Within SOGGA, orthorhombic ScGa2YN4 in Pmm2 is found to have a calculated direct band gap of 1.944 eV.
Within TASK, tetragonal Ba2Ag2ZnO2Te2 in I4/mmm (with the lattice vectors of Ba2Ag2ZnO2Se2) is found to have a calculated direct band gap of 1.404 eV.